First-principles data

formula & symmetry & functional & remark & enthalpy of mixing ΔH_mix from the F-43m end members HgSe and CdSe [meV per atom] \\
\hline
CdHg3Se4 & #215 & HSE & doubtful: it includes the strain energy of another functional's geometry & 9.538 \\
CdHgSe2 & #115 & GGA-PBEsol & doubtful: it includes the strain energy of another functional's geometry & 4.422 \\